Calculations on a neutral Ge-on-Sc antisite (site 3 of 3) in Sc5GeSe5 (P-1) (33-atom cell) with r2SCAN+rVV10 yield a density of states within about 0.4 eV of the Fermi level of 0.202 states/eV per atom.
With PBEsol, we obtain for a neutral N vacancy (next to 6 Nb) in TaNb7N5 (Amm2) (26-atom cell) a density of states within about 0.4 eV of the Fermi level of 0.611 states/eV per atom.